DFT results

beta-Ga2O3 (C2/m), Cu on Ga's site, on the Ga site with 6 O neighbours at a mean 2.00 Å, net spin 2 μB at charge 0 and 1 μB at charge -1
functional: HISS
remark: such values missed their lab check
relaxation energy (charge 0, from the geometry of charge -1): 1.05 eV
Huang Rhys factor (charge 0, from the geometry of charge -1): 20
effective phonon energy (charge 0, along the 0/-1 configuration coordinate): 46 meV
relaxation energy (charge -1, from the geometry of charge 0): 1.12 eV
Huang Rhys factor (charge -1, from the geometry of charge 0): 23
effective phonon energy (charge -1, along the 0/-1 configuration coordinate): 43 meV

beta-silicon nitride, Au replacing Si (Au(Si)), net spin 0 μB at charge -1 and 1 μB at charge -2, in a metastable form at charge -2
functional: r²SCAN
remark: the spin is unsure; such values missed their lab check
relaxation energy (charge -1, from the geometry of charge -2): 0.55 eV
Huang Rhys factor (charge -1, from the geometry of charge -2): 9.6
effective phonon energy (charge -1, along the -1/-2 configuration coordinate): 42 meV
relaxation energy (charge -2, from the geometry of charge -1): 0.56 eV
Huang Rhys factor (charge -2, from the geometry of charge -1): 10
effective phonon energy (charge -2, along the -1/-2 configuration coordinate): 42 meV

InGaZnO4 (P2/m), vacancy of O next to interstitial H, with its cations ordered, on the O site with 1 Ga + 3 In neighbours at a mean 2.15 Å, net spin 0 μB at charge +3 and 1 μB at charge +2, in a metastable form at charge +2
functional: DD-r2SCAN
remark: one charge is never the lowest (negative U); the pair isn't bound at some charges; an unsure charge correction; from an extrapolated curve; such values missed their lab check
relaxation energy (charge +2, from the geometry of charge +3): 0.85 eV
Huang Rhys factor (charge +2, from the geometry of charge +3): 34

monoclinic hafnium oxide (P2₁/c), Cu replacing Hf (Cu(Hf)), net spin 2 μB at charge +1 and 1 μB at charge 0
functional: HISS
remark: the same atoms are lower as another defect; the spin is unsure; such values missed their lab check
relaxation energy (charge +1, from the geometry of charge 0): 1.18 eV
Huang Rhys factor (charge +1, from the geometry of charge 0): 39
effective phonon energy (charge +1, along the +1/0 configuration coordinate): 25 meV
relaxation energy (charge 0, from the geometry of charge +1): 1.17 eV
Huang Rhys factor (charge 0, from the geometry of charge +1): 35
effective phonon energy (charge 0, along the +1/0 configuration coordinate): 28 meV

wurtzite aluminum nitride, N-on-Al antisite (N(Al)), net spin 0 μB at charge +2 and 1 μB at charge +1
functional: HISS
remark: a lower electronic state was found; such values missed their lab check
relaxation energy (charge +2, from the geometry of charge +1): 1.34 eV
Huang Rhys factor (charge +2, from the geometry of charge +1): 18
effective phonon energy (charge +2, along the +2/+1 configuration coordinate): 71 meV
relaxation energy (charge +1, from the geometry of charge +2): 3.14 eV
Huang Rhys factor (charge +1, from the geometry of charge +2): 71
effective phonon energy (charge +1, along the +2/+1 configuration coordinate): 42 meV

cubic indium oxide, Sc replacing In (Sc(In)), on the In site with 6 O neighbours at a mean 2.19 Å, net spin 1 μB at charge +1 and 0 μB at charge 0
functional: DD-r2SCAN
remark: from an extrapolated curve; such values missed their lab check
relaxation energy (charge +1, from the geometry of charge 0): 0.87 eV
Huang Rhys factor (charge +1, from the geometry of charge 0): 27

gallium phosphide (GaP), technetium-on-gallium substitution, spin state with total moment 0 μB for defect charge 0 and 1 μB for defect charge -1
functional: HISS
remark: such values missed their lab check
relaxation energy (charge 0, from the geometry of charge -1): 0.20 eV
Huang Rhys factor (charge 0, from the geometry of charge -1): 9.5
effective phonon energy (charge 0, along the 0/-1 configuration coordinate): 20 meV
relaxation energy (charge -1, from the geometry of charge 0): 0.20 eV
Huang Rhys factor (charge -1, from the geometry of charge 0): 9.4
effective phonon energy (charge -1, along the 0/-1 configuration coordinate): 19 meV

4H-SiC (P63mc), B on C's site, on the quasi-cubic site of C, net spin 2 μB at charge +1 and 1 μB at charge 0
functional: HISS
remark: such values missed their lab check
relaxation energy (charge +1, from the geometry of charge 0): 0.39 eV
Huang Rhys factor (charge +1, from the geometry of charge 0): 5.7
effective phonon energy (charge +1, along the +1/0 configuration coordinate): 61 meV
relaxation energy (charge 0, from the geometry of charge +1): 0.49 eV
Huang Rhys factor (charge 0, from the geometry of charge +1): 6.3
effective phonon energy (charge 0, along the +1/0 configuration coordinate): 72 meV